Calculated properties

According to PET-MAD-S 1.6 (machine-learned potential), Ga6PAs2Sb3 (P3m1) has an incompressibility of 57 GPa.
At the hybrid DFT (HSE06) level, MoGeO2 (R-3m) (remark: doubtful) shows a DOS near EF (about ±0.2 eV) of 0.273 states/eV per atom.